DFT results

vdW-DF3-opt1 predicts that PtCoFe<sub>2</sub>La<sub>2</sub>B<sub>4</sub> (#21) has a computed band gap of 0.0 eV.
HSE06 hybrid DFT predicts that Bi<sub>2</sub>Au<sub>2</sub>AgK<sub>2</sub>Fr (#12) has a computed band gap of 1.3 eV.